Calculated properties

Compound; Space group; Case; Theory; Remark; Enthalpy of formation [eV atom⁻¹]
CdCr₂GeO₆; R3; -; HSE06; -; -1.86
NiPt3; P4/mmm; -; rSCAN; "not the ground state; doubtful"; -0.09
TaNbRu₃Co₃; P4̄m2; -; rVV10; doubtful: it includes the strain energy of another functional's geometry; -0.16
TaCr₆Ge₆; P6/mmm; -; PET-OMat-S (machine-learned potential); -; -0.06
Ba₂SbGeAs; P2₁/m; -; LDA; doubtful: it includes the strain energy of another functional's geometry; -0.81
Fe₂Ni₅Pd₅; Pmm2; Pmm2 ordered phase, 38% dissimilar pairs; PET-OMat-S (machine-learned potential); -; -0.04
TaNbAsO₇F; Amm2; -; r2SCAN; -; -2.47
Cd₃S₂Te; Immm; -; PBEsol; -; -0.40
MnAl₂B₂; P4/mbm; -; r2SCAN; -; -0.11
PbGeSi₄N₈; I4̄; -; BEEF-vdW; -; -0.37
YTiAu₆; Pmm2; -; LDA; doubtful: it includes the strain energy of another functional's geometry; -0.56
SnPdTe₃Se; P3m1; -; PET-OMAD-S (machine-learned potential); -; -0.23
VPt2Se3Te3; Cm; -; LDA; doubtful: it includes the strain energy of another functional's geometry; -0.28
CuBiO₂; P6₃/mmc; -; HSE06; -; -0.84
C4H9As7; P21/m; -; PBEsol+D3(BJ); doubtful: it includes the strain energy of another functional's geometry; 0.33
RhCo₃; P6̄m2; -; r2SCAN; -; 0.03